First-principles data

[Hartree-Fock] cubic BeZn₃Se₄ (P4̄3m, no. 215): calculated band-gap energy = 9.5 eV